At the r2SCAN level, Cu2B2STe2Se (C2, No. 5) (remark: without LO-TO splitting) shows a maximum zone-center phonon frequency (no LO-TO splitting) of 591 cm-1.
At the HSE06 level, Mn4Fe2Si3Ge3 (Imm2, No. 44) shows a theoretical Eg of 0.00 eV.
At the PBEsol level, Ag4Zn2Si2Se3S5 (P1) shows a lowest zone-center optical phonon frequency (negative if imaginary) of 31.62 cm-1, an average high-frequency dielectric constant of 7.337 and a mean long-wavelength refractive index of 2.709.
According to HSE06, Cs2RuO2Cl4 (I4/mmm) has a theoretical minimum direct band gap of 3.058 eV.
According to GFN1-xTB (tight binding), Ti3NbCN3 (P4/mmm) has an elastic stiffness coefficient c44 of 112.7 GPa, a ν_VRH of 0.283, a longitudinal wave velocity of the polycrystalline aggregate of 7.906 km s⁻¹, a S-wave velocity of the polycrystalline material of 4.347 km s⁻¹ and a Debye temperature (elastic) of 699.3 K.
At the r2SCAN level, Ta4CN (P-3m1) shows an electron-phonon resistivity at 300 K of 17.5 uOhm cm.
At the rev-vdW-DF2 level, AlSBr (P3m1, No. 156) shows a lowest zone-center optical phonon frequency (negative if imaginary) of 83.42 cm-1, a directionally averaged lattice thermal conductivity κL at 300 K of 3.299 W/m·K, a phonon thermal conductivity κph in the plane normal to c at 300 K of 4.387 W/m·K, a phonon thermal conductivity along the c-axis at 300 K of 1.124 W/m·K and a mean κ_lat of the monoisotopic crystal at T = 300 K of 3.311 W/m·K.
At the r2SCAN+D3(BJ) level, HfTi2Cu3 (P-3m1, No. 164) shows a formation energy of -0.10 eV atom⁻¹.
According to r2SCAN, Zr2S (P-3m1) has a mass density of 5.842 g/cm^3 and a unit cell dimension a of 3.527 Å.
According to SevenNet-0 (machine-learned potential), MoNbNi (Ima2, No. 46) has a formation energy of -0.23 eV atom⁻¹.
At the GAM level, monoclinic NiP2 ((010) plane strained biaxially by +1.5%) shows a strain energy of 4.501 meV per atom and a mean biaxial stress (tension positive) of 3.320 GPa.
At the SCAN+rVV10 level, NbBS (R-3m, No. 166) (keeping the NbBSe lattice) shows a theoretical Eg of 0.00 eV.
At the PET-MAD-S 1.6 (machine-learned potential) level, Si4GeSn3 (P2) (+2.4% uniaxial strain along [001], other dimensions held) (remark: without LO-TO splitting) shows a maximum zone-center phonon frequency (no LO-TO splitting) of 409 cm-1.
According to LDA+SOC, YPd2In (P6_3/mmc, No. 194) (pressure: 9 GPa) has a mean density of states in a window of roughly ±0.2 eV centred on EF of 0.562 states/eV per atom.
According to revTPSS, B3PAsSb (P3m1, No. 156) ((0001) biaxial strain, ε∥ = -2.25%, ε⊥ = 0) has a theoretical minimum direct band gap of 1.788 eV.
At the r2SCAN level, AlP (P42/mnm) (-1.5% uniaxial strain along [001]) shows a ⟨ε⊥⟩ of 0.470 %.
At the HSE06 level, TaIrCo (P63/mmc) shows a theoretical Eg of 0.00 eV.
According to r2SCAN+SOC, Ca2Pd3Cu (R-3m) has a formation energy of -0.63 eV atom⁻¹.
According to BEEF-vdW, CrReNi8 (P4/m, No. 83) has a mean density of states in a window of roughly ±0.2 eV centred on EF of 1.113 states/eV per atom.
According to r2SCAN+rVV10, Ti5Ru3 (P4/mmm, No. 123) has a volume of 14.8 Å3/atom.
At the r2SCAN+D3(BJ) level, Ba2CdH6 (Fm-3m, No. 225) (keeping the Ba2MgH6 lattice) shows a low-frequency dielectric constant of 17.7.
According to r2SCAN, full-Heusler Fe2GaV ((001) plane strained biaxially by -1.5%) has a volume of 11.1 Å3/atom.
At the HSE06 level, ZrGaInAl (Pmmm, No. 47) shows a theoretical Eg of 0.00 eV.
At the BEEF-vdW level, Pb2SnSSe2 (P-3m1, No. 164) (remark: doubtful) shows a harmonic mean of the directional hole effective masses of 0.128 m_0.